Calculated properties

compound; space group; case; functional; remark; result
PuOCl₂; Immm, orthorhombic; -; r2SCAN+rVV10; -; "1L electron affinity 5.89 eV; single-layer total magnetization 4 μB per formula unit; single-layer thickness (outermost atoms, center to center) 3.51 Å; interlayer distance in the bulk crystal 5.38 Å; minimum interatomic separation between neighbouring layers 3.56 Å"
AlV2O4; I41/amd; (001) surface, ending in half a plane of Al over V2O4; DFT-r2SCAN; -; vertical relaxation of surface aluminum (negative towards the centre of the slab) 0.08 Å
NiBi₂; C2/m, monoclinic; (001) surface, Bi-terminated, with Bi and Ni beneath; DFT-r2SCAN; -; workfunction 4.04 eV
rubidium ozonide; P2₁/c, monoclinic; (010) surface, O-terminated, with O and Rb₂O₂ beneath, from the bulk band edges; DFT-HSE06; -; E_vac − E_VBM 6.35 eV
AgCrS2; R3m; neutral S vacancy, site 3a at 0 0 0.42, S-rich; DFT-r2SCAN; -; "formation energy of the unrelaxed defect 3.22 eV; change in total magnetic moment 0.0 μ_B"
Cd₄ZnS₅; R3m, rhombohedral; Cr(Zn) defect, in the growth that favours it most; r2SCAN with HSE06 band edges; further charges may be stable; "defect formation energy at the valence band maximum (q = +2) -0.44 eV; defect formation energy at the valence band maximum (q = +1) -0.31 eV; defect formation energy at the valence band maximum (q = 0) 0.63 eV; defect formation energy at the valence band maximum (q = -1) 3.18 eV"
rhombohedral cobalt zirconium hexafluoride; -; Co_Zr + Zr_Co antisite pair, charge: 0; r2SCAN+U; -; antisite pair formation energy (nearby sites) 2.55 eV
La₄FeSb₂S₁₀; Pbcm, orthorhombic; Va(La)⁰ defect, site 4d at 0.19 0.62 0.25, La-rich; DFT-r2SCAN; -; "formation energy of the unrelaxed defect 6.53 eV; change in total magnetic moment 1 μ_B"
double perovskite lanthanum magnesium titanate; -; Zr(La) defect; r2SCAN with HSE06 band edges; further charges may be stable; "charge-state transition level (+/0) referenced to the VBM 3.96 eV; charge-state transition level (+/0) under the CBM 0.98 eV"
pyrochlore Y₂V₂O₇; -; -; r2SCAN+U; -; E_form -3.21 eV atom⁻¹
β-tin(II) tetraborate; -; Cl(O) defect, site 2a at 0 0.77 0.34; r2SCAN with HSE06 band edges; further charges may be stable; free-to-bound emission linewidth at 300 K (hole capture in charge state 0) 0.78 eV
beryllia; P6₃/m, hexagonal; (101̄1) surface, BeO-terminated, with BeO and BeO beneath; DFT-r2SCAN; -; "energy of occupied surface states above the valence band maximum 0.23 eV; surface LUMO depth below the bulk conduction band minimum 0.44 eV; tensile surface stress τ averaged over in-plane directions -0.9 N/m"
YScO3; Ibca; Mg on Y's site, site 8e at 0 0.25 0.04; DFT-HSE06; -; "charge-state transition level (2+/+) referenced to the VBM 0.56 eV; charge-state transition level (2+/+) under the CBM 5.08 eV; charge-state transition level (+/-) referenced to the VBM 1.06 eV; charge-state transition level (+/-) under the CBM 4.57 eV"
SrCo(CO₃)₂; P1̄, triclinic; (11̄1) surface, O-terminated, with O and SrCoC₂O₂ beneath, from the bulk band edges; r2SCAN+U; -; conduction band minimum below the vacuum level 2.22 eV
WMoS₄; Amm2, orthorhombic; Ni(W) defect; r2SCAN+rVV10 with HSE06 band edges; -; "no-phonon line energy for electron trapping by the defect in charge state 0 0.96 eV; lattice reorganization energy λ (e⁻ capture, initial q = 0) 0.04 eV; peak emission energy Eem for electron capture at charge 0 (if radiative) 0.92 eV; 300 K emission peak width (FWHM) for capture of a CBM electron by the 0 charge state 0.11 eV"
CoSn(BO₃)₂; R3̄, rhombohedral; (011̄2) surface, terminated by half a layer of B₂O₂, with 2 O beneath; r2SCAN+U; -; "vertical relaxation of surface oxygen (negative towards the centre of the slab) -0.16 Å; vertical relaxation of surface boron (negative towards the centre of the slab) -0.57 Å"